Q: What does r²SCAN give for Sc2Co5B4 [Fmmm]?
A: The interband ε2 (3 eV) is 11 and the interband ε2 (5 eV) is 8.6.

Q: What does r²SCAN give for CaNi2As2 [P-3m1]?
A: The interband ε2 (0.5 eV) is 30, the interband ε2 (0.75 eV) is 32, the interband ε2 (1 eV) is 12, the interband ε2 (1.25 eV) is 13, the interband ε2 (1.5 eV) is 22 and the interband ε2 (2 eV) is 9.9.

Task: estimate the r²SCAN result for Sc3Hf5P8 [R-3m].
Answer: interband ε2 (3 eV) 10 and interband ε2 (5 eV) 9.9

Q: What does r²SCAN give for Ta4Ru5Zn [P4/mmm]?
A: The interband ε2 (0.5 eV) is 52, the interband ε2 (0.75 eV) is 44, the interband ε2 (1 eV) is 28, the interband ε2 (1.25 eV) is 24, the interband ε2 (1.5 eV) is 19 and the interband ε2 (2 eV) is 23.